First-principles data

crystal & space group & method & remark & E$_{mix}$ (ref. Ca$_{2}$GeP$_{2}$ and Ca$_{2}$SnP$_{2}$, both Cmc21) [meV/atom] \\
\hline
Ca$_{4}$GeP$_{4}$Sn & Cm, #8 & DFT (r2SCAN) & doubtful: the cell and its end members may not have kept one structure & 6.101 \\